{"compound": "amorphous indium gallium zinc oxide with an atomic ratio of In:Ga:Zn = 1:3:6", "system": "In atom (with a share of the trapped electrons; neighbours O at 2.11, 2.24, 2.30 and 2.32 Å; nearest metal Zn at 2.89 Å; 1.76 Å from the defect) at an O vacancy (charge 0; the missing O was bonded to 1 In, 1 Ga and 1 Zn; nearest metals Ga at 1.7 Å, In at 1.8 Å, Zn at 2.5 Å, Zn at 3.3 Å and Zn at 3.5 Å)", "method": "HSE06 on r²SCAN geometries", "remark": "such values missed their lab check, which had only other elements; a learned potential made the glass", "C_Q(¹¹⁵In) [MHz]": -250, "EFG asymmetry parameter η": 0.23}